DFT results

According to transition-state theory on PBEsol, Mg/Rh(110) (single adatom) (remark: the same calculation in r2SCAN+rVV10 missed its lab check on barriers) has a single-path hopping rate in the second most favorable direction at 25 °C of 5.6e-08 s⁻¹, a single-path hopping rate in the second most favorable direction at 100 °C of 0.00056 s⁻¹, a single-path hopping rate in the second most favorable direction at 250 °C of 20 s⁻¹ and a single-path hopping rate in the second most favorable direction at 400 °C of 6900 s⁻¹.
At the transition-state theory on RPBE with r2SCAN+rVV10's prefactor level, a single Ga adatom on W(100) (remark: the same calculation in r2SCAN+rVV10 missed its lab check on barriers) shows a single-path hopping rate in the second most favorable direction at 25 °C of 2.6e-10 s⁻¹, a single-path hopping rate in the second most favorable direction at 100 °C of 7.8e-06 s⁻¹, a single-path hopping rate in the second most favorable direction at 250 °C of 1.0 s⁻¹ and a single-path hopping rate in the second most favorable direction at 400 °C of 680 s⁻¹.